U3Tl2SbO12 (C2/m, #12)
functional: HSE06
calculated bandgap energy: 2.91 eV

KLiPuSe3 (Cmcm)
functional: r²SCAN+rVV10
magnetization M: 0.00 Bohr magnetons per atom